r2SCAN run on NiTeO4 (P2_1/c), temperature: 750 finished: four-phonon scattering fraction for heat-carrying modes at 750 K from the Boltzmann transport equation with r2SCAN = 9.6 %, Λ at κ_cum/κ_L = 0.5 (r2SCAN phonon BTE, 750 K) = 17.2 nm